Calculated properties

crystal, space group, functional, remark, result
monoclinic SrBi2O4(100)/rhombohedral NaScO2(10-14) heterointerface, -, r²SCAN+rVV10 with HSE06 band edges, -, valence offset (film less substrate) 0.378 eV; conduction offset (film less substrate) -1.88 eV
"InAs–In0.5Al0.5As0.875Sb0.125 heterointerface, (001) orientation, at the in-plane lattice constant of In0.75Al0.25As", -, HSE06 with spin–orbit coupling, -, electron barrier from the first layer into the second 0.641 eV; hole barrier from the first layer into the second 0.151 eV; calculated first layer's gap 0.316 eV; calculated second layer's gap 1.11 eV
"cubic GaP(110)/monoclinic GdTaO4(010) heterointerface, fit 2", -, r²SCAN+rVV10 with HSE06 band edges, 4f levels left out, valence offset (film less substrate) 3.62 eV; conduction offset (film less substrate) 0.226 eV
trigonal MgBr2(0001) grown on rhombohedral La2GeI2(0001), -, r²SCAN+rVV10, -, work of separation 0.158 J/m²; shortest distance across 3.78 Å; interface dipole -0.0215 eV
"P4/mmm Sr2Nb5O9(001) on Pnma IrSi(101), fit 2", -, r²SCAN+rVV10, -, work of separation 1.59 J/m²; shortest distance across 1.72 Å; contact potential -3.83 eV
"cubic Li2S(110)/tetragonal BaSrTi2O6(110) [perovskite (100)] heterointerface, fit 2", -, r²SCAN+rVV10 with HSE06 band edges, -, valence offset (film less substrate) 1.57 eV; conduction offset (film less substrate) 2.59 eV
Pnma GeS(001) on Fm-3m SrO(100), -, r²SCAN+rVV10 with HSE06 band edges, -, valence offset (film less substrate) 1.73 eV; conduction offset (film less substrate) -1.35 eV
cubic HoTe(100) grown on cubic NaBr(100), -, r²SCAN+rVV10, this method failed a lab check: work of separation, work of separation 0.442 J/m²
orthorhombic DyCl3(001)/tetragonal BiOCl(001) heterointerface, -, r²SCAN+rVV10 with HSE06 band edges, 4f levels left out, valence offset (film less substrate) -0.499 eV; conduction offset (film less substrate) 0.923 eV
Hf3Si2/CdS(0001) stack, -, r²SCAN with HSE06 band edges, this method failed a lab check: a barrier's change between two contacts on one III–V crystal; this method failed a lab check: a barrier's change between two nitrides or other such compounds on Si or Ge, electron barrier -0.220 eV; hole barrier 2.38 eV
Cd2TeF2, P-3m1, r²SCAN+rVV10, -, net moment 0.00 μB per atom
tetragonal MgTa2O6(101)/trigonal SiO2(10-10) heterointerface, -, r²SCAN+rVV10 with HSE06 band edges, -, valence offset (film less substrate) 1.12 eV; conduction offset (film less substrate) -2.30 eV